DFT results

[r²SCAN] amorphous InGaZnO4 (cooled at 270 K/ps), O atom (neighbours Zn at 1.92 Å (which has 3 O), Zn at 1.93 Å (4 O), Zn at 1.94 Å (5 O), Zn at 2.19 Å (5 O); 3.39 Å from the defect) at an O vacancy (charge +1; the missing O was bonded to 1 In, 1 Ga and 2 Zn; nearest metals Ga at 1.6 Å, Zn at 2.1 Å, In at 2.3 Å, Zn at 2.7 Å and Ga at 3.4 Å) (remark: not checked against measurements; a learned potential made the glass; the structure isn't a minimum in HSE06; this form is never the stable one in HSE06): contact hyperfine parameter for O-17 = -26.8 MHz, smallest-magnitude principal component of the oxygen-17 hyperfine interaction = -16.9 MHz, intermediate-magnitude ¹⁷O A-tensor principal component = -17.0 MHz, principal value of A(¹⁷O) with the largest magnitude = -46.7 MHz